First-principles data

| Formula | Space group | Case | Theory | Result |
|---|---|---|---|---|
| FeCrWO6 | P42nm | - | r2SCAN+U | heat of formation -2.11 eV/atom |
| Mg5FeRh6 | P4/mmm | - | DFT-r2SCAN | ρ_calc 7.58 g/cc; energy relative to competing phases 2 meV atom⁻¹; cohesion energy 4.27 eV/atom; N(E_F) 0.37 per eV per atom |
| LaZnGa3 | I4mm | - | DFT-r2SCAN | atomic volume 19.9 Å^3/atom |
| H-LaBO3 | P21/m | - | DFT-r2SCAN | total magnetic moment per atom 0.00 μB per atom |
| SrY2O4 | Pnma | - | AMSET without the carriers' screening of phonons (r2SCAN's bands fitted to HSE06's, with spin-orbit coupling) | n-type carrier mobility at 900 K computed with AMSET 3 cm²/Vs; maximum n-type power factor at 900 K (AMSET) 2.1 μW/(cm K²); S (AMSET, n_e = 10¹⁹ cm⁻³, T = 900 K) -392 μV K⁻¹; maximum n-type thermoelectric figure of merit at 900 K for an assumed κ_L 0.16; electron drift mobility along the second-best axis at T = 900 K from AMSET 3 cm²/Vs; intrinsic electron–polar-phonon scattering rate at 900 K 761.0 per ps |
| Nd3GaO6 | Cmc21 | - | DFT-r2SCAN | bulk modulus 137 GPa |
| MgHgS2 | P-4m2 | - | derived from AMSET without the carriers' screening of phonons (r2SCAN's bands fitted to HSE06's, with spin-orbit coupling), and from the phonons' Boltzmann equation (r2SCAN) | peak n-type ZT at 600 K with the lattice thermal conductivity scaled from 300 K 0.125 |
| Mn5O8 | C2/m | - | r2SCAN, with HSE06's ε∞ | total (electronic + ionic) dielectric constant 14.9 |
| ScMg2Sn | P4/mmm | - | r2SCAN+rVV10 | ρ_calc 4.10 g/cc; energy relative to competing phases -8 meV atom⁻¹; cohesion energy 3.25 eV/atom; N(E_F) 0.35 per eV per atom |
| DySnSbO6 | P312 | - | Boltzmann equation in the hybrid HSE06 | relative weight of the Wigner coherence term in κ_lat at 300 K (BTE with the HSE06 hybrid functional) 1.31 %; κ_L anisotropy (max/min) at 300 K from the HSE06 phonon BTE 1.33; HSE06 lattice thermal conductivity along the least conductive direction at 300 K 10.1 W m-1 K-1; mean relative phonon linewidth at 300 K (BTE, HSE06) 0.90 %; orientationally averaged κ_ph at T = 300 K from the BTE with HSE06 force constants 12.29 W m-1 K-1 |
| MgHgTe2 | I-42d | temperature: 300 | DFT-PBEsol | largest eigenvalue of the κ_l tensor at 300 K (Peierls–Boltzmann equation, DFT-PBEsol) 0.95 W m-1 K-1; directionally averaged isotopically pure lattice thermal conductivity κ_lat at 300 K from the Boltzmann transport equation with the PBEsol functional 0.95 W m-1 K-1; proportion of heat-carrying phonon scattering caused by 4-phonon interactions at 300 K (Peierls-Boltzmann equation, DFT-PBEsol) 31.1 %; phonon mean free path at 50% cumulative lattice thermal conductivity at 300 K (BTE, PBEsol) 65.1 nm; a-axis lattice thermal conductivity at 300 K (BTE, PBEsol) 0.95 W m-1 K-1; κ_L along b at 300 K (BTE, PBEsol) 0.95 W m-1 K-1 |
| BiInO4 | P2/c | carriers: electrons | DFT-HSE06 | minimum eigenvalue of the electron effective mass tensor at the HSE06 level 0.15 mₑ; largest principal electron effective mass (HSE06) 0.19 mₑ; assured HSE06 electron DOS effective mass 0.16 mₑ; electron complexity factor (HSE06) 1; assured N_v*K* for electrons (HSE06) 1; minimum vertical separation between the two lowest conduction bands near the CBM (HSE06, up to 5 eV) 3.62 eV |